Simulation summary

| formula | system | method | remark | calculated band-centre energy of the second-lowest minority-spin gap-state band, referenced to the VBM [eV] | calculated onset of the second-lowest minority-spin impurity band within the bandgap above E_VBM [eV] | calculated E_top of the second-lowest minority-spin gap impurity band, referenced to EV [eV] | filled fraction of the second-lowest in-gap impurity band (minority spin) [%] | Cd site projection of the second-lowest impurity band in the minority-spin gap [%] | fraction of the second-lowest minority-spin in-gap impurity band localized on the neighbors of Cd [%] |
|---|---|---|---|---|---|---|---|---|---|
| 4H-SiC (P63mc) with Cd on 6.25% of the Si sites (3.0×10²¹ cm⁻³) | periodic array of neutral dopants, site beside 4 C (hexagonal), at the undoped r2SCAN lattice, site symmetry 3m, no spin-orbit coupling | TASK on r2SCAN geometries | not checked against measurements; another form is close in energy, and other methods may prefer it; the valence band edge is ill-defined | 0.86 | 0.27 | 1.21 | 5 | 22 | 57 |